compound  case  functional  remark  result
clean (110)-oriented AlAs surface  neutral Zn atom on Al's site, surface supercell of 1.36 nm²  HSE06-D3(BJ)//r²SCAN+rVV10  r2SCAN+rVV10 missed its lab check; its electronic state is in doubt; may include the trapping of the dopant's carrier  E(top layer) − E(layer 6) -0.84 eV; segregation energy, 6th atomic layer → 2nd atomic layer (negative = favourable) -0.28 eV; E_seg(6→3), negative = favourable -0.07 eV; E(layer 4) − E(layer 6) -0.02 eV
clean AlN(10-10)  neutral C atom on N's site, 1.23 nm² cell  rev-vdW-DF2//r²SCAN+rVV10  r2SCAN+rVV10 missed its lab check  E(top layer) − E(layer 6) -0.68 eV; segregation energy, 6th atomic layer → 2nd atomic layer (negative = favourable) -0.52 eV; E_seg(6→3), negative = favourable -0.20 eV; E(layer 4) − E(layer 6) -0.10 eV
clean (10-10)-oriented AlN surface  neutral In atom on Al's site, surface supercell of 1.23 nm²  ωB97M-V//r²SCAN+rVV10  r2SCAN+rVV10 missed its lab check  E(top layer) − E(layer 6) -0.61 eV; segregation energy, 6th atomic layer → 2nd atomic layer (negative = favourable) 0.08 eV; E_seg(6→3), negative = favourable -0.16 eV; E(layer 4) − E(layer 6) -0.02 eV
clean (10-10)-oriented AlN surface  neutral Mg atom on Al's site, surface supercell of 1.23 nm²  r²SCAN+rVV10  this method missed its lab check; a carrier lies partly on the slab's underside; may include the trapping of the dopant's carrier  E(top layer) − E(layer 6) -1.77 eV; segregation energy, 6th atomic layer → 2nd atomic layer (negative = favourable) -0.05 eV; E_seg(6→3), negative = favourable -0.50 eV; E(layer 4) − E(layer 6) -0.25 eV
clean (10-10) surface of GaN strained in-plane by −3.0%  neutral In atom on Ga's site, surface supercell of 1.24 nm²  rev-vdW-DF2//r²SCAN+rVV10  r2SCAN+rVV10 missed its lab check  E(top layer) − E(layer 6) -0.52 eV; segregation energy, 6th atomic layer → 2nd atomic layer (negative = favourable) 0.00 eV; E_seg(6→3), negative = favourable -0.12 eV; E(layer 4) − E(layer 6) -0.01 eV
clean (10-10)-oriented AlN surface  neutral Ge atom on Al's site, surface supercell of 1.23 nm²  RPBE//r²SCAN+rVV10  r2SCAN+rVV10 missed its lab check  E(top layer) − E(layer 6) -1.88 eV; segregation energy, 6th atomic layer → 2nd atomic layer (negative = favourable) -0.98 eV; E_seg(6→3), negative = favourable -0.38 eV; E(layer 4) − E(layer 6) -0.38 eV
(110) face of silicon capped with chlorine atoms  neutral P atom on Si's site, surface supercell of 1.25 nm²  RPBE//r²SCAN+rVV10  r2SCAN+rVV10 missed its lab check; includes the strain of a crowded layer  E(top layer) − E(layer 6) 0.21 eV; segregation energy, 6th atomic layer → 2nd atomic layer (negative = favourable) -0.04 eV; E_seg(6→3), negative = favourable 0.04 eV; E(layer 4) − E(layer 6) 0.01 eV; segregation energy from the sixth atomic layer to the top atomic layer, with that site's Cl gone to the gas as ½ Cl2 (negative if favourable) -0.46 eV
(110) face of silicon capped with chlorine atoms  neutral Ge atom on Si's site, surface supercell of 1.25 nm²  HSE06-D3(BJ)//r²SCAN+rVV10  r2SCAN+rVV10 missed its lab check; includes the strain of a crowded layer  E(top layer) − E(layer 6) 0.40 eV; segregation energy, 6th atomic layer → 2nd atomic layer (negative = favourable) 0.04 eV; E_seg(6→3), negative = favourable 0.01 eV; E(layer 4) − E(layer 6) 0.00 eV
mixed-dimer (2×4) reconstruction of clean InP(001)  neutral Ga atom on In's site, surface supercell of 2.77 nm²  r²SCAN+rVV10  this method missed its lab check  E(top layer) − E(layer 6) 0.33 eV; segregation energy from the sixth atomic layer to the second atomic layer (a fourfold site next to one cation) (negative if favourable) 0.17 eV; segregation energy from the sixth atomic layer to the second atomic layer (a fourfold site next to two cations) (negative if favourable) 0.23 eV; segregation energy from the sixth atomic layer to the second atomic layer (a threefold site next to one cation) (negative if favourable) 0.20 eV; E(layer 4) − E(layer 6) -0.07 eV
Si(110) covered with adsorbed hydrogen  neutral Sn atom on Si's site, simulation cell of area 1.25 nm²  HSE06-D3(BJ)//r²SCAN+rVV10  r2SCAN+rVV10 missed its lab check  segregation energy from the sixth atomic layer to the top atomic layer (negative if favourable) 0.09 eV; segregation energy from the sixth atomic layer to the second atomic layer (negative if favourable) -0.08 eV; segregation energy from the sixth atomic layer to the third atomic layer (negative if favourable) -0.02 eV; segregation energy from the sixth atomic layer to the fourth atomic layer (negative if favourable) -0.02 eV
clean (110)-oriented GaAs surface  neutral Zn atom on Ga's site, surface supercell of 1.35 nm²  RPBE//r²SCAN+rVV10  r2SCAN+rVV10 missed its lab check  E(top layer) − E(layer 6) 0.04 eV; segregation energy, 6th atomic layer → 2nd atomic layer (negative = favourable) 0.01 eV; E_seg(6→3), negative = favourable 0.03 eV; E(layer 4) − E(layer 6) 0.00 eV
clean InP(001)-2×4 with mixed dimers  neutral Al atom on In's site, 2.77 nm² cell  rev-vdW-DF2//r²SCAN+rVV10  r2SCAN+rVV10 missed its lab check  E(top layer) − E(layer 6) 1.01 eV; segregation energy from the sixth atomic layer to the second atomic layer (a fourfold site next to one cation) (negative if favourable) 0.33 eV; segregation energy from the sixth atomic layer to the second atomic layer (a fourfold site next to two cations) (negative if favourable) 0.71 eV; segregation energy from the sixth atomic layer to the second atomic layer (a threefold site next to one cation) (negative if favourable) 0.70 eV; E(layer 4) − E(layer 6) -0.04 eV